LaCuP2 [Fmm2] | r2SCAN | interband ε2 (3 eV): 17 | interband ε2 (5 eV): 9.3
trigonal AgPt3Pd2 [P-3m1] | r2SCAN | interband ε2 (3 eV): 10 | interband ε2 (5 eV): 4.7